Simulation summary

* Ga4Se3S in C2/m, neutral Se vacancy (site 2 of 3), 32-atom cell, from the pure elements: HSE06+D3(BJ) (remark: doubtful: it includes the strain energy of another functional's geometry) ΔEf 3.51 eV
* magnesium platinum gallium silicide Mg₄Pt₂GaSi in P6̄m2, (112̄0) slab, film thickness 6.5 Å: r²SCAN density of states N(E) averaged over approximately EF ± 0.2 eV 0.469 states/eV per atom
* barium gallium aluminum germanide Ba₂Ga₃Al₄Ge in P4̄m2, Cu_Ge defect, 1/4 substitution: GGA-PBEsol density of states N(E) averaged over approximately EF ± 0.4 eV 0.279 states/eV per atom
* B₆P₂AsSb₃ in P3m1, V_B[0] defect (next to 3 As and 1 Sb), 48-atom simulation cell: HSE calculated HOMO-LUMO gap 0.000 eV
* Zn₂AlIn₃Si₂N₈ in C2: r²SCAN calculated bandgap 1.83 eV
* cesium silver titanium sulfide Cs₂Ag₂TiS₄ in P4₂/mcm, Sb_Ti defect, 1/4 substitution: HSE energy of substitution 5.44 eV
* La2AgIn3 in P3m1: LDA calculated bandgap 0.00 eV
* Fe-Co-Pt compound Fe₆Co₅Pt in P3̄m1, Al_Fe defect (next to 8 Co and 6 Fe), 1/18 substitution: HISS density of states N(E) averaged over approximately EF ± 0.4 eV 0.205 states/eV per atom, spin polarisation of the electronic states near the Fermi level -9.63 %, total spin magnetic moment of the cell 87.77 μ_B, largest atomic spin magnetic moment 3.632 μ_B